First-principles data

Cr₂SnBi₄ (space group P2₁/m) | r²SCAN+rVV10 | volume: 28 A^3/atom
TaSiN₃ (space group Pc) | DFT-r2SCAN | volume: 12 A^3/atom
La₂ZnO₄ (space group P2₁2₁2₁), spin polarization neglected | r²SCAN+rVV10 | volume: 15 A^3/atom
BiPd2ZrS6 (space group Pm) | r²SCAN+rVV10 | volume: 22 A^3/atom